First-principles data

At the vdW-DF3-opt2 level, a neutral La vacancy (next to 3 S and 3 Se) in La8GeSe4S3 (R-3m) (32-atom cell) shows a density of states N(E) averaged over approximately EF ± 0.4 eV of 0.466 states/eV per atom.

At the PBEsol level, Sr substituting for Ba in Ba2Zn7In (C222) (1 in 6) (remark: doubtful: it relaxed to a cell whose proportions differ from the given one's by over 8%) shows a density of states N(E) averaged over approximately EF ± 0.4 eV of 0.579 states/eV per atom.

At the BEEF-vdW level, Cu17In2 (R-3m) shows a density of states N(E) averaged over approximately EF ± 0.4 eV of 0.333 states/eV per atom.

According to HSE06, Ru substituting for Al in B2 RhAl (Pm-3m) (6.25% Ru) has a density of states N(E) averaged over approximately EF ± 0.4 eV of 0.194 states/eV per atom and a spin polarisation near the Fermi level of 3.50 %.

At the v2-sregTM level, rhombohedral BaTi4S8 (barium titanium sulfide) (R-3m) shows a density of states N(E) averaged over approximately EF ± 0.4 eV of 0.545 states/eV per atom.

According to r2SCAN+rVV10, neutral Li in an interstitial position in rhombohedral CrGeMn2S6 (R3) (periodic cell with 30 atoms) has a density of states N(E) averaged over approximately EF ± 0.4 eV of 0.298 states/eV per atom, a spin polarisation near the Fermi level of 54.41 %, a net spin magnetization integrated over the cell of 31.87 μB and a largest atomic spin magnetic moment of 4.059 μB.

According to HSE06, substitutional Pb on the In site in tetragonal intermetallic ScZr9In2 (P4/mmm) (1 in every 4 substituted) has a density of states N(E) averaged over approximately EF ± 0.4 eV of 0.847 states/eV per atom.

At the r²SCAN level, a neutral Al-on-Ni antisite in Ti2PtNiCu2Al2 (P-4m2) (32-atom cell) shows a density of states N(E) averaged over approximately EF ± 0.4 eV of 0.404 states/eV per atom.

At the PBEsol level, monoclinic ordered Fe4NiIn0.5Ga1.5 (Pm) shows a density of states N(E) averaged over approximately EF ± 0.4 eV of 0.589 states/eV per atom, a spin polarisation near the Fermi level of -2.87 %, a largest atomic spin magnetic moment of 2.280 μB and a ΔE_mix vs. R-3m Fe4NiGa2 and R-3m Fe4NiIn2 of 15.48 meV atom⁻¹.

At the MS0 level, tetragonal ScCo4Sn2Ge4 (scandium cobalt tin germanide) (I-42m) shows a density of states N(E) averaged over approximately EF ± 0.4 eV of 0.471 states/eV per atom.

According to LDA, a neutral Cu-site vacancy (site 2 of 3) in monoclinic intermetallic ZrCu7Al5 (Cm) (periodic cell with 26 atoms) has a density of states N(E) averaged over approximately EF ± 0.4 eV of 0.340 states/eV per atom.

According to HSE12s, hexagonal intermetallic Zr6FeAl2 (P-62m) has a density of states N(E) averaged over approximately EF ± 0.4 eV of 0.833 states/eV per atom.